Computed values

Compound	Method	Remark	Constant-volume specific heat (harmonic approximation, 500 K) [J/g·K]	Constant-volume specific heat (harmonic approximation, 600 K) [J/g·K]
amorphous Fe91Ta9	r²SCAN	a learned potential made the glass; some cells are partly ordered	0.357	0.360
amorphous Zr0.8B0.2	r²SCAN	a learned potential made the glass	0.319	0.323